First-principles data

crystal, space group, case, method, calculated smallest direct gap [eV]
SnSi3O8, #10, -, GW (G₀W₀@PBE), 4.952
Ba3HfTi2O9, Amm2, +2.4% uniaxial strain along [001], HSE, 4.549